Calculated properties

Hf2MoO6 (P-1) by r²SCAN+U -> nearest neighbours (Mo–O) 2.01 Å, nearest neighbours (Hf–O) 2.07 Å
KNd2CuS4 (Cmcm) by r²SCAN -> nearest neighbours (Cu–S) 2.34 Å, nearest neighbours (Nd–S) 2.78 Å, nearest neighbours (K–S) 3.19 Å